DFT-r2SCAN run on NbCo3C4 (space group Pm-3m) finished: electronic DOS in a window of about ±0.4 eV centered on the Fermi energy = 0.436 states/eV per atom, G_Hill = 151.6 GPa, E_VRH = 388.1 GPa, Poisson's ratio (Voigt–Reuss–Hill average) = 0.280, polycrystalline longitudinal sound velocity = 8.212 km/s, shear sound speed (polycrystalline) = 4.537 km/s
DFT-PBEsol run on spinel ZnAl₂Se₄ finished: compression modulus = 74 GPa; vs experimental value: ZnAl2Se4 (defect chalcopyrite, I-4): bulk modulus 43.7 GPa (second-order Birch-Murnaghan fit, high-pressure X-ray diffraction)
vdW-DF3-opt1 run on cubic CaInF₆ (space group Fm3̄m), (001) surface, 12.9 Å thin film finished: electronic DOS in a window of about ±0.2 eV centered on the Fermi energy = 2.002 states/eV per atom
DFT-PBEsol run on Fr2Ni3Te4 (space group Fmmm), (110) surface, 8.6 Å film finished: surface energy σ = 0.57 J/m^2
r2SCAN+D3(BJ) run on monoclinic WMo₂S₃Te₃ (space group Cm), ultrathin sheet, 2L (remark: doubtful) finished: work function = 5.94 eV
DFT-PBEsol run on Au3In4Bi3 (space group P3m1), (11-20) surface, 4.4 Å film finished: electronic DOS in a window of about ±0.2 eV centered on the Fermi energy = 0.173 states/eV per atom
DFT-PBEsol run on rhombohedral FeCo₃Ni₃ (space group R3m), (112̄0) surface, 6.1 Å thin film finished: net magnetic moment μ = 1.45 μB/atom
DFT-r2SCAN run on rhombohedral ordered In₀.₅Al₀.₅P₀.₁₂₅As₀.₈₇₅ (space group R3m), neutral vacancy on the Al sublattice (site 3 of 4), vs. pure elements, 48 atoms/cell (remark: doubtful) finished: formation energy E_f = 3.83 eV